Simulation summary

HSE06+D3 run on C6H12N3OP [R3m], under 4 GPa finished: calculated band gap = 5.47 eV
hybrid DFT (HSE06) run on calcium tantalum oxide (Ca2TaO3) [Immm] finished: calculated band gap = 0.00 eV
DFT (r2SCAN) run on GdPdGa intermetallic [P-62m] finished: calculated band gap = 0.00 eV
PBE0 run on MnZrF6 [R-3] finished: calculated band gap = 6.43 eV